DFT results

DFT (r2SCAN) predicts that BaSr2Pd (Pnna) has a nearest-neighbour Sr–Pd distance of 3.05 angstrom and a nearest-neighbour Ba–Pd distance of 3.12 angstrom.
DFT (r2SCAN) gives HfNb2Ge2 (P4/mbm) a first-neighbor distance r(Ge–Ge) of 2.57 angstrom, a nearest-neighbour Nb–Ge distance of 2.66 angstrom and a nearest-neighbour Hf–Ge distance of 2.73 angstrom.
DFT (r2SCAN) gives Ba2MgAg (Amm2) a nearest-neighbour Mg–Ag distance of 2.88 angstrom, a nearest-neighbour Ba–Ag distance of 3.62 angstrom and a nearest-neighbour Ba–Mg distance of 3.63 angstrom.
DFT (r2SCAN) predicts that SrMnS2 (Cmcm) has a nearest-neighbour Mn–S distance of 2.37 angstrom and a nearest-neighbour Sr–S distance of 3.01 angstrom.